[r2SCAN on HSE06 geometries] β-gallium(III) oxide (#12), N at the O position next to Zn at the Ga position (NO–ZnGa), charge +3, spin 1/2, on the Ga site with 4 O at a mean 1.84 Å and the O site with 3 Ga at a mean 1.91 Å, about Cs symmetry, nucleus: Zn with 3 O at 1.85 to 1.92 Å, part of the defect, 2.35 Å from the atom with the most spin (remark: the isotropic part lacks core polarization): ⁶⁷Zn isotropic hyperfine interaction A_iso = -8.22 MHz, ⁶⁷Zn dipolar hyperfine coupling T (A∥ = a_iso + 2T) = 3.02 MHz
[HSE06 ΔSCF on r2SCAN+rVV10 geometries] amorphous InGaZnO4 surface at a coverage of 6.9 OH per nm², surface Ga atom (bonded to 5 O; 4.8 Å below the adsorbate-free surface's top heavy atom) beside the adsorbed product of the step O-H* + O-Ta(NMe2)4* → (O)2Ta(NMe2)3* + HNMe2 (earlier: Ta(NMe2)5 binds at O-H and loses NMe2 as HNMe2), surface coverage 0.86 nm⁻² (remark: its lab check passed, but had no case like this; one small patch, and a learned potential made the glass; the surface is metastable, as it has a lower form; the product may have lower forms): XPS chemical shift of Ga 2p3/2 from the substrate component = 0.05 eV
[r²SCAN] hexagonal tungsten carbide (#187), Hf diffusing by the vacancy mechanism, occupying the W lattice site, associated with a missing W atom (remark: this method missed its lab check; may not be converged with the cell's size): diffusion activation energy at constant vacancy concentration = 3.28 eV
[LDA on r2SCAN+rVV10 geometries] free-standing (-111) slab of monoclinic (P21/c) Hf0.5Zr0.5O2 with 6 cation layers, alternate hafnium and zirconium planes, bare faces, 2 indium in place of hafnium and 1 oxygen vacancy per 44 Å² cell, dopants in the second cation layer (remark: the same calculation in r2SCAN+rVV10 missed its lab check; includes a move of the O vacancy to the surface): In segregation energy from the middle of the slab, negative values favourable = -0.354 eV per In
[r²SCAN] wurtzite beryllium oxide, B at the Be position next to F at the O position (BBe–FO), C1-symmetric defect with net charge -2: length of the B–O bond at the defect center in a supercell of 104 lattice sites with single-k-point sampling = 1.462 Å, shortest defect bond length d_F-Be from a single-k-point calculation in the 104-site supercell = 1.493 Å, net integrated spin magnetization = 0 Bohr magnetons
[HSE] O vacancy with 2 added H near the interface of Al2O3 on As-terminated GaAs(001), interface 1 (upper GaAs(001), As-terminated, against Al2O3) + 1.8 Å into a-Al2O3 (remark: one site in one model; not checked against measurements): E_bind(2 H) referenced to free atoms, positive for binding, q = 0 for both initial and final states = 4.81 eV, binding energy relative to 2 free H atoms (positive if bound), Fermi level at the VBM of GaAs = 4.81 eV, binding energy of 2 H atoms with respect to free atoms, positive for bound, Fermi level at the middle of the GaAs band gap = 4.81 eV, energy released on binding 2 free H atoms, EF = E_CBM of GaAs = 4.81 eV
[harmonic transition-state theory on optB88-vdW//rev-vdW-DF2] surface reaction IrCl(CO)3(ads) → IrCl(CO)2(ads) + CO(ads) on CH3-covered Ir(111) (5.8 CH3 per nm²), periodic surface cell of 1.03 square nanometres (remark: the same calculation in rev-vdW-DF2 missed its lab check on clean surfaces' barriers; the saddle has no imaginary mode on a rigid slab; the layer rearranges into a higher form than its reference, and a lower one may exist; may be too fast, as any rise to the separated fragments isn't counted): common logarithm of the reaction probability per surface collision from the gas phase at 300 °C, layer blocking not included = 0.0
[RPBE ΔSCF on r2SCAN+rVV10 geometries] pristine W(110), C atom (bonded to 3 H and C) of intact adsorbed BuSH, surface coverage 0.88 nm⁻² (remark: its lab check passed, but had no case like this; at best metastable, as a reacted form is lower; the hole is probably overscreened in this small cell): C 1s core-level binding energy relative to EF (calibrated against one experimental peak) = 285.01 eV